triclinic C14H15O22S4Sc3 (P-1, #2) by r2SCAN+rVV10 -> G-modulus 18.2 GPa, tensile modulus 45.5 GPa, transverse contraction ratio 0.25, crystal density 2.18 g/cm3, bulk modulus under hydrostatic loading 29.1 GPa, universal elastic anisotropy (AU) 2.2
monoclinic ordered Mg0.5Cd0.5Se (Cm, #8) by r2SCAN+rVV10 -> G-modulus 15.2 GPa, tensile modulus 41.6 GPa, transverse contraction ratio 0.37, crystal density 4.50 g/cm3, bulk modulus under hydrostatic loading 52.0 GPa, universal elastic anisotropy (AU) 0.16
rhombohedral Zr2Ir3In2 (R-3m, #166) by r2SCAN meta-GGA -> G-modulus 55.2 GPa, tensile modulus 149 GPa, transverse contraction ratio 0.35, crystal density 12.3 g/cm3, bulk modulus under hydrostatic loading 162 GPa, universal elastic anisotropy (AU) 0.55
rhombohedral Sb4Te2S (R-3m, #166) by r2SCAN+rVV10 -> G-modulus 20.0 GPa, tensile modulus 49.4 GPa, transverse contraction ratio 0.24, crystal density 6.04 g/cm3, bulk modulus under hydrostatic loading 24.7 GPa, universal elastic anisotropy (AU) 3.6
trigonal BaV2SbO8 (P-3, #147) by r2SCAN+U -> G-modulus 24.2 GPa, tensile modulus 57.2 GPa, transverse contraction ratio 0.18, crystal density 4.39 g/cm3, bulk modulus under hydrostatic loading 27.6 GPa, universal elastic anisotropy (AU) 0.58
CuH10As4O16 (P-1) by r2SCAN+rVV10 -> G-modulus 21.8 GPa, tensile modulus 54.9 GPa, transverse contraction ratio 0.26, crystal density 3.39 g/cm3, bulk modulus under hydrostatic loading 34.9 GPa, universal elastic anisotropy (AU) 1.0
hexagonal La3Ir2PdSn3 (P-62m, #189) by r2SCAN meta-GGA -> G-modulus 45.2 GPa, tensile modulus 118 GPa, transverse contraction ratio 0.31, crystal density 10 g/cm3, bulk modulus under hydrostatic loading 103 GPa, universal elastic anisotropy (AU) 0.04
Ca2La2Rh3 (R-3m) by r2SCAN meta-GGA -> G-modulus 16.3 GPa, tensile modulus 45.0 GPa, transverse contraction ratio 0.38, crystal density 6.50 g/cm3, bulk modulus under hydrostatic loading 59.7 GPa, universal elastic anisotropy (AU) 4.5
orthorhombic ordered TiGa1.5Al0.5 (Cmmm, #65) by r2SCAN meta-GGA -> G-modulus 78.3 GPa, tensile modulus 192 GPa, transverse contraction ratio 0.23, crystal density 5.96 g/cm3, bulk modulus under hydrostatic loading 117 GPa, universal elastic anisotropy (AU) 0.07
hexagonal Y3Zr3CuTe2 (P-62m, #189) by r2SCAN meta-GGA -> G-modulus 50.8 GPa, tensile modulus 126 GPa, transverse contraction ratio 0.24, crystal density 6.48 g/cm3, bulk modulus under hydrostatic loading 78.8 GPa, universal elastic anisotropy (AU) 0.21
tetragonal CaRuPdSi2 (I-4m2, #119) by r2SCAN meta-GGA -> G-modulus 80.0 GPa, tensile modulus 199 GPa, transverse contraction ratio 0.24, crystal density 5.97 g/cm3, bulk modulus under hydrostatic loading 126 GPa, universal elastic anisotropy (AU) 0.22
trigonal Ag2GaAlO4 (P-3m1, #164) by r2SCAN meta-GGA -> G-modulus 54.9 GPa, tensile modulus 148 GPa, transverse contraction ratio 0.35, crystal density 6.80 g/cm3, bulk modulus under hydrostatic loading 164 GPa, universal elastic anisotropy (AU) 7.7
monoclinic RbCrP2O7 (P2_1/c, #14) by r2SCAN+U -> G-modulus 48.2 GPa, tensile modulus 117 GPa, transverse contraction ratio 0.21, crystal density 3.51 g/cm3, bulk modulus under hydrostatic loading 66.4 GPa, universal elastic anisotropy (AU) 0.66
tetragonal Sc3Au2Ga (P4/mmm, #123) by r2SCAN meta-GGA -> G-modulus 41.0 GPa, tensile modulus 109 GPa, transverse contraction ratio 0.33, crystal density 8.64 g/cm3, bulk modulus under hydrostatic loading 104 GPa, universal elastic anisotropy (AU) 0.94
monoclinic Ag2Cu(SeO3)2 (C2/m, #12) by r2SCAN+rVV10 -> G-modulus 13.2 GPa, tensile modulus 35.9 GPa, transverse contraction ratio 0.36, crystal density 5.47 g/cm3, bulk modulus under hydrostatic loading 32.1 GPa, universal elastic anisotropy (AU) 9.6
Zn4BeS5 (I-4m2) by r2SCAN meta-GGA -> G-modulus 40.1 GPa, tensile modulus 103 GPa, transverse contraction ratio 0.29, crystal density 3.87 g/cm3, bulk modulus under hydrostatic loading 82.0 GPa, universal elastic anisotropy (AU) 0.68
monoclinic Sc2CuGa2 (C2/m, #12) by r2SCAN meta-GGA -> G-modulus 57.3 GPa, tensile modulus 143 GPa, transverse contraction ratio 0.25, crystal density 5.46 g/cm3, bulk modulus under hydrostatic loading 94.5 GPa, universal elastic anisotropy (AU) 0.06
Rb2Mg(SO4)2·6H2O (P21/c) by r2SCAN meta-GGA -> G-modulus 10.1 GPa, tensile modulus 26.8 GPa, transverse contraction ratio 0.33, crystal density 2.41 g/cm3, bulk modulus under hydrostatic loading 26.4 GPa, universal elastic anisotropy (AU) 0.73; vs lab value: density 2.386 g/cm³ (monoclinic, 293 K)
RuIrZnGa (F-43m) by r2SCAN meta-GGA -> G-modulus 98.5 GPa, tensile modulus 259 GPa, transverse contraction ratio 0.31, crystal density 13.2 g/cm3, bulk modulus under hydrostatic loading 230 GPa, universal elastic anisotropy (AU) 0.48
NiRh2Se4 (C2/m) by r2SCAN meta-GGA -> G-modulus 39.4 GPa, tensile modulus 101 GPa, transverse contraction ratio 0.29, crystal density 7.48 g/cm3, bulk modulus under hydrostatic loading 75.1 GPa, universal elastic anisotropy (AU) 0.93
orthorhombic Ca3La3Pt4 (Amm2, #38) by r2SCAN meta-GGA -> G-modulus 20.0 GPa, tensile modulus 54.5 GPa, transverse contraction ratio 0.36, crystal density 8.35 g/cm3, bulk modulus under hydrostatic loading 64.6 GPa, universal elastic anisotropy (AU) 0.13
orthorhombic Mg3Ti2O7 (Cmc2_1, #36) by r2SCAN meta-GGA -> G-modulus 89.1 GPa, tensile modulus 228 GPa, transverse contraction ratio 0.28, crystal density 3.85 g/cm3, bulk modulus under hydrostatic loading 170 GPa, universal elastic anisotropy (AU) 0.24
tetragonal Cu2IrGa (P4/mmm, #123) by r2SCAN meta-GGA -> G-modulus 83.0 GPa, tensile modulus 219 GPa, transverse contraction ratio 0.32, crystal density 12.6 g/cm3, bulk modulus under hydrostatic loading 201 GPa, universal elastic anisotropy (AU) 0.60
rhombohedral ZnMn2GeO6 (R3, #146) by r2SCAN+U -> G-modulus 67.8 GPa, tensile modulus 181 GPa, transverse contraction ratio 0.33, crystal density 5.62 g/cm3, bulk modulus under hydrostatic loading 175 GPa, universal elastic anisotropy (AU) 1.1